{"compound": "Si7Sn", "space_group": "P-43m", "system": "neutral silicon-on-tin antisite defect, 32-atom cell, Sn-rich", "method": "DFT-LDA", "remark": "doubtful: it includes the strain energy of another functional's geometry", "formation energy E_f [eV]": -0.36}
{"compound": "IrRh2Sn", "space_group": "I4/mmm", "system": "silver atom occupying an iridium lattice site, 1 in 8", "method": "rSCAN", "near-Fermi-level density of states (DOS, window half-width ≈ 0.4 eV) [states/eV per atom]": 0.779}
{"compound": "C2TaV", "space_group": "P4/mmm", "method": "DFT (PBE)", "lowest Γ-point phonon frequency excluding acoustic modes (imaginary reported as negative) [cm⁻¹]": 197.7}
{"compound": "S3SeSn4Te4", "system": "nanosheet", "method": "MACE-MPA-0 (machine-learned potential)", "formation energy per atom [eV per atom]": -0.23}